{"formula": "(111) rs-SrO/rs-BaO SL", "case": "alternating 1 and 1 cation planes, zero stress", "xc": "HSE06 on r2SCAN+rVV10 geometries", "remark": "not checked against measurements", "energy relative to 0.5 rock-salt SrO + 0.5 rock-salt BaO [meV per formula unit]": 45.6}